First-principles data

At the r²SCAN+rVV10 level, the band of the skeletal bend at CH bonded to two C and Pt (mixed with the skeletal bend at Pt bonded to eight C; bend of CH bonded to two C and Pt; one mode per cell) at the reacting site after the step Pt(MeCp)Me3 → C9H15Pt* + H* (Pt(MeCp)Me3 dissociates at a C-H bond of the ring's methyl) on Ir(111) with no preadsorbed species (1.0 nm² surface cell) (remark: such values missed their lab check in r2SCAN+rVV10; the product may have lower forms) shows a harm. freq. of 818 cm⁻¹.